DFT results

With GGA-PBEsol, we obtain for rhombohedral BaOsF6 (R-3m) (P = 5 GPa) (remark: doubtful: the result may have an error that comes from the set-up or the analysis) a largest spin moment on one atom of 1.135 μB.
Calculations on trigonal W2VS4Se2 (P3m1) (FM) with SCAN+rVV10 yield a largest spin moment on one atom of 1.087 μB.
Calculations on HfTi2VO8 (C222) with HSE06 hybrid DFT yield a largest spin moment on one atom of 0.951 μB.
With r2SCAN meta-GGA, we obtain for rhombohedral C6H18Cr2N12 (R-3) (P = 2 GPa) a largest spin moment on one atom of 2.683 μB.